Simulation summary

Zr$_2$SiSb$_3$ (No. 129) was studied in r²SCAN+rVV10, where its theoretical density equals 7.14 g/cm^3, its signed distance to the hull of all other phases (positive above) equals 97 meV/atom, its atomisation energy per atom equals 4.76 eV/atom and its N(E$_F$) equals 0.34 per eV per atom.
Within DFT-LDA, K$_4$Cu$_2$Te$_5$ (No. 44) (compare: mixture) is found to have a DFT-LDA atomic volume of 29.78 A^3/atom and a LDA formation energy of -0.630 eV/atom.
Within r²SCAN+D4, NbSBr$_2$ (No. 5) is found to have a conduction-band density of states effective mass of 3.94 m₀, a smallest vertical gap to the next band up among states near the conduction band edge of 0.04 eV, an effective electron mass m$_n$* in the direction of lowest mass of 0.87 m₀, a m*$_e$ along the heaviest axis of 8.84 m₀, a vertical energy gap from the conduction band edge to the next band up of 0.41 eV and a density of states effective mass of holes m$_{dh}$ of 22.08 m₀.
BaScHO$_2$ (No. 123) was studied in DD-r²SCANH with spin-orbit coupling, where its calculated E$_{gap}$ equals 4.52 eV.
Within r²SCAN, Hf3Ir (I-42m) is found to have a v$_F$ of 1.56 10⁵ m/s.
Sr$_2$GaSn (No. 38) was studied in r²SCAN, where its magnetization M equals 0.00 μB/atom.
RbCl$_3$ (No. 123) was studied in r²SCAN+rVV10, where its magnetization M equals 0.00 μB/atom.
Zr$_2$IrCu (No. 225) was studied in GGA-PBE, where its mean atomic volume equals 17.8 A^3/atom.
BaSi$_2$Se$_5$ (No. 227) was studied in r²SCAN+rVV10, where its theoretical density equals 4.26 g/cm^3, its signed distance to the hull of all other phases (positive above) equals 2 meV/atom and its atomisation energy per atom equals 4.20 eV/atom.
SrZnSi (P63/mmc) was studied in r²SCAN+rVV10, where its theoretical density equals 4.26 g/cm^3, its signed distance to the hull of all other phases (positive above) equals -57 meV/atom, its atomisation energy per atom equals 3.34 eV/atom and its N(E$_F$) equals 0.17 per eV per atom. In the lab, it shows a density of 4.13 g/cm³ (Ni2In type, direct density measurement).
Th3C2As (P-3m1) was studied in GGA-PBEsol, where its magnetization M equals 0.00 μB/atom.
BaPtSb (P63/mmc) was studied in r²SCAN+rVV10, where its middle principal plasma frequency normalised by the highest equals 1.
Within r²SCAN, LiPdF$_2$ (No. 166) is found to have a r2SCAN square-wire resistivity ρ (w = 8 nm, T = 300 K) of 12.8 μΩ·cm.
Within GGA-PBEsol, ThBe2Ge2 (I4/mmm) is found to have a ΔE$_f$ of -0.36 eV/atom.
Ca$_3$GaAs$_3$ (No. 62) was studied in G0W0@r²SCAN (with r²SCAN's spin-orbit coupling added), where its calculated minimum direct band gap (G0W0+SOC) equals 1.27 eV and its calculated energy difference between the lowest direct and fundamental quasiparticle gaps (G₀W₀ including spin–orbit coupling) equals 0.00 eV.
NaHf$_2$N$_3$ (No. 63) was studied in r²SCAN, where its m$_e$* equals 0.32 m₀.